With SevenNet-l3i5 (machine-learned potential), we obtain for Ba2Ga2O5 in C2/m a mean atomic volume of 15.6 Å^3/atom.
Calculations on ordered Ba₀.₅Sr₀.₅Mg₂Ag₃ in P6/mmm, #191 with r2SCAN yield a mean atomic volume of 23.4 Å^3/atom.